Computed values

compound & symmetry & system & theory & remark & energy of substitution [eV] \\
\hline
MgHg2S3 & Imm2 & In substituting for Hg, 1 in 10 & SevenNet-l3i5 (machine-learned potential) & - & -0.78 \\
SrGe$_2$O$_5$ & P$\bar{1}$, #2 & Sb$_\text{Ge}$ (site 1 of 3), 1 out of 8 & r2SCAN & doubtful & 2.07 \\